Computed values

r2SCAN+rVV10 predicts that α-PbO2-type SnO2 (stress-free, space group Pbcn) (remark: not checked against measurements; the α-PbO2-type cell's phonons weren't tested) has an average distance from Sn to its bonded neighbors of 2.063 angstrom and an effective coordination number of Sn of 6.
r2SCAN+rVV10 gives an α-PbO₂-type TiO₂ supercell (8 formula units) containing 3 Sn on the Ti sublattice (SG P1, 1 SQS cell, unstressed) (remark: not checked against measurements; the α-PbO2-type cell's phonons weren't tested) an average distance from Sn to its bonded neighbors of 2.046 angstrom, an effective coordination number of Sn of 5.9, an average distance from Ti to its bonded neighbors of 1.945 angstrom and an effective coordination number of Ti of 5.4.